Computed values

[rSCAN] rhombohedral Lu6MoO12 (space group R-3): theoretical band gap = 2.41 eV